Simulation summary

Ga6P2AsSb3 [P1], neutral vacant gallium site (Va_Ga) (site 3 of 6), 24-atom cell, from the pure elements by PET-MAD-S 1.6+D3(BJ) (machine-learned potential) => defect formation enthalpy ΔH_f 2.70 eV
LaRuIrB2 [I-4m2], (100) surface, 3.9 Å film by r2SCAN+SOC => specific surface energy 2.05 J m-2
Mo7CrN8 [P3m1], indium substituting for molybdenum (In_Mo) (site 3 of 3), 1 in 14 by HSE => mean density of states in a window of roughly ±0.4 eV centred on E_F 0.190 states/eV per atom, spin polarisation of the electronic states near the Fermi level -27.91 %, cell spin magnetic moment 3.668 μ_B, largest single-site spin moment (m_max) 2.438 μ_B
RuCo2CuAl4 [P4/mmm], neutral vacant cobalt site (Va_Co) (site 1 of 2), 32-atom cell, from the pure elements by PET-OMat-S (machine-learned potential) => defect formation enthalpy ΔH_f 1.18 eV